Simulation summary

transition state in the aqueous cleavage of the Si-H bond of SiH-H on an edge of a ten-atom cage cut from silicon and capped with H, as on a (100) face (a cluster model of silicon) by F⁻ with NH4⁺, 3 further explicit waters, etchant at 1 mol/L, its parts already together, direct path with no adduct; at this point: Si-F forms, Si-H breaks and H transfer | B3LYP-D4/C-PCM | Si-H distance (bond to the leaving group) 1.915 Å | magnitude of the imaginary frequency 410 cm-1 | Si-F distance (forming bond) 1.741 Å | angle between the forming bond and the bond to the leaving group 179 degrees
gas-phase reaction of SiH(N(CH3)2)3 and Zn(C2H5)2 yielding Si(CH2CH3)(N(CH3)2)3 and ZnH(C2H5) | ωB97X-D3(BJ) | Si-H distance (reacting bond in the first reactant) 1.49 Å | Si-H Mayer bond order (reacting bond in the first reactant) 0.97 | Hirshfeld charge on the Si in the first reactant 0.41 e | Zn-C distance (reacting bond in the second reactant) 1.96 Å | Zn-C Mayer bond order (reacting bond in the second reactant) 0.97 | Hirshfeld charge on the Zn in the second reactant 0.48 e